VFeBa<sub>2</sub>O<sub>5</sub> (Cmmm) was studied in r2SCAN+U, where its density equals 6.09 g/cm³ and its energy above the convex hull of competing phases equals 139 meV per atom.
Within r2SCAN+rVV10, VKOF<sub>3</sub> (Cmc2<sub>1</sub>) is found to have a density of 3.05 g/cm³, an energy above the convex hull of competing phases of 51 meV per atom and a cohesive energy of 4.97 eV per atom.